Computed values

Ti₄AlSiC₂ (112̄0) surface (space group P6̄m2, No. 187), 6.1 Å thin film / HSE12 / work function 3.0 eV
TiIrGe (112̄0) surface (space group P6̄m2, No. 187), 6.4 Å thin film / v2-sregTM / work function 4.5 eV
W₂Mo₁₃ (1 1 0) surface (space group P1̄, No. 2), 8.4 Å thin film / vdW-DF3-opt2 (remark: doubtful: a label or description may not fit the structure that was computed) / work function 4.0 eV
RuNiCu (0 1 0) surface (space group Imm2, No. 44), 7.2 Å thin film / PBEsol / work function 5.1 eV
CsMo₃Te₃, thin film exposing the (101̄0) face, thickness ~9 Å, Rb replacing the outermost Cs atoms / PBEsol (remark: doubtful) / work function 3.0 eV
La₂InGe (0 1 0) surface (space group Amm2, No. 38), 13.9 Å thin film / r2SCAN / work function 3.1 eV
InGaO₂ (101̄0) surface (space group R3̄m, No. 166), 5.2 Å thin film / r2SCAN+D4 / work function 5.6 eV
Sr4RhAg2, (110) film, about 13 Å thick (on the ordered crystal's own axes), with Ba for the outermost Sr / PBEsol / work function 2.4 eV
Y₂Sc₄Sn₃O₂ (1 0 1) surface (space group I4/mmm, No. 139), 8.5 Å thin film / HISS / work function 2.9 eV
Co₄PdNi (112̄0) surface (space group P6̄m2, No. 187), 5.1 Å thin film / BEEF-vdW / work function 4.7 eV
ZrTa2Fe3 (space group P4/mmm), (101) surface, 11.6 Å film / mTASK / work function 3.4 eV
Zr3Se4, (001) film, about 12 Å thick, with Te for the outermost Se / HISS / work function 4.8 eV